DFT results

Na3CuAgAuC6 (Cm, #8) by HSE06 => highest zone-center phonon frequency of the computed cell 2059 cm⁻¹, formation energy referenced to the C2/m phases of Na3Ag2AuC6 and Na3Cu2AuC6 0.408 meV per atom
Zn2CdHgS3Se (Pm, #6) by HSE06 => highest zone-center phonon frequency of the computed cell 308.9 cm⁻¹, formation energy referenced to the Pm phases of Cd3HgS3Se and Zn3HgS3Se -4.402 meV per atom
Sr3VAsO8 (R3m) by r²SCAN => highest zone-center phonon frequency of the computed cell 898.0 cm⁻¹
KIn3F4 (Pm, #6) by PET-MAD-S 1.6 (machine-learned potential) => highest zone-center phonon frequency of the computed cell 256.7 cm⁻¹
AgPbBrCl2 (Pm, #6) by HSE06 => highest zone-center phonon frequency of the computed cell 198.4 cm⁻¹, formation energy referenced to the Pm phases of AgPbBr3 and AgPbCl3 1.188 meV per atom
K2InBiI4Br2 (P1, #1) by HSE06 => highest zone-center phonon frequency of the computed cell 133.4 cm⁻¹, formation energy referenced to the R3 phases of K2InBiBr6 and K2InBiI6 4.387 meV per atom
ZnCd3SSe2Te (Amm2, #38) by PET-OMat-S+D3(BJ) (machine-learned potential) => highest zone-center phonon frequency of the computed cell 241.6 cm⁻¹, formation energy referenced to the Amm2 phases of Cd4SSe2Te and Zn4SSe2Te 40.67 meV per atom
Sn3Ge3S2Te4 (Cm, #8) by PET-OMat-S (machine-learned potential) (remark: doubtful: the cells may differ in a second way, such as a distortion that only some of them made, so their differences needn't come from the stated change) => highest zone-center phonon frequency of the computed cell 204.9 cm⁻¹
RhBiS (P2_13, #198) by PBEsol => highest zone-center phonon frequency of the computed cell 311.3 cm⁻¹
YSc2InP (P4/mmm, #123) by SevenNet-l3i5 (machine-learned potential) => highest zone-center phonon frequency of the computed cell 489.0 cm⁻¹
Rh4Sn7Pb (P-43m, #215) by r²SCAN => highest zone-center phonon frequency of the computed cell 182.1 cm⁻¹, formation energy referenced to the Fm-3m phases of RhSn2 and RhPb2 6.853 meV per atom
In2AlSb3 (Cm) by r²SCAN => highest zone-center phonon frequency of the computed cell 300.6 cm⁻¹
wurtzstannite Cu2HgGeS4 by r²SCAN => highest zone-center phonon frequency of the computed cell 385.9 cm⁻¹
AIS (C2/m, #12) by r²SCAN => highest zone-center phonon frequency of the computed cell 376.9 cm⁻¹
Ca2MgTe2S (Immm) by PBEsol => highest zone-center phonon frequency of the computed cell 267.6 cm⁻¹
Ga5N3O3 (Pmm2) by r²SCAN => highest zone-center phonon frequency of the computed cell 859.8 cm⁻¹